First-principles data

| Compound | Functional | Remark | Static relative permittivity ε$_{r}$ |
|---|---|---|---|
| amorphous Si40N35H25 at 2.564 g/cm³ | DFT (r2SCAN) | a learned potential made the glass | 8.58 |
| amorphous B$_{3}$N$_{2}$ (ρ = 2.853 g/cm³) | DFT (r2SCAN) | a learned potential made the glass | 10.7 |
| amorphous Ga$_{17.3}$Si$_{9.8}$W$_{6.8}$O$_{66}$ | DFT (r2SCAN) | a learned potential made the glass | 6.97 |
| amorphous Si$_{27.8}$B$_{7.3}$Zr$_{5.2}$O$_{25.1}$N$_{34.6}$ | DFT (r2SCAN) | a learned potential made the glass | 8.11 |
| amorphous Hf70Lu30 oxynitride with 50% N | DFT (r2SCAN) | a learned potential made the glass | 23.9 |
| amorphous Si$_{22.8}$B$_{14.8}$Mg$_{4.6}$O$_{28.9}$N$_{28.9}$ | DFT (r2SCAN) | a learned potential made the glass | 6.17 |
| amorphous Ti$_{20.3}$Ge$_{13}$O$_{66.7}$ | DFT (r2SCAN) | a learned potential made the glass | 18.2 |
| amorphous As$_{5}$SbTe$_{4}$ | DFT (r2SCAN) | a learned potential made the glass | 26.4 |
| amorphous B$_{13.9}$Si$_{12}$Y$_{11.7}$O$_{62.4}$ | DFT (r2SCAN) | a learned potential made the glass | 8.07 |
| amorphous Sb26Si18Te56 | DFT (r2SCAN) | a learned potential made the glass | 22.9 |
| amorphous Si$_{33.5}$Zr$_{4.6}$O$_{33.4}$N$_{28.5}$ | DFT (r2SCAN) | a learned potential made the glass | 8.39 |
| amorphous B62Si22Ge16 oxide | DFT (r2SCAN) | a learned potential made the glass | 3.77 |